Simulation summary

AmOBr (P4/nmm); rev-vdW-DF2 (remark: doubtful); DOS near EF (about ±0.2 eV): 1.721 states/eV per atom; electron spin polarization in an energy window around EF: 100 %
rock-salt YN (Fm3̄m), -1.6% biaxial strain in the (110) plane; rSCAN; theoretical band gap Eg: 0.44 eV [experiment: unstrained YN (Fm-3m): band gap = 1.5 eV]
GaAl₄P₂As₃ (R3m); vdW-DF2 (remark: doubtful: it includes the strain energy of another functional's geometry); formation enthalpy: -0.66 eV per atom
In₄Al₃Sb₇ (indium aluminum antimonide) (R3m), R3m order with 29% unlike pairs; PET-OMat-S (machine-learned potential); atomic volume: 33.7 Å3/atom
W₂TaSe₆ (tungsten tantalum selenide) (Cm); r2SCAN+D3(BJ); theoretical band gap Eg: 0.00 eV
Cs₂BaZn₂Se₄ (cesium barium zinc selenide) (C2/m); GGA-PBEsol; theoretical minimum direct energy gap: 1.636 eV
C24H12 (P21/c), at 2 GPa; HSE06+D3; first-shell C bond distance (max.): 1.416 angstrom; dilatation ΔV/V: -10.64 %
Sn₂MnTe₄ (tin manganese telluride) (R3̄m); r2SCAN+rVV10; density: 6.319 g/cm³; mean distance to the closest neighbouring atom: 2.886 angstrom; length of lattice vector a: 4.153 angstrom; unit-cell parameter c: 42.37 angstrom; mean Sn-site bond distance (CN = 3): 2.922 angstrom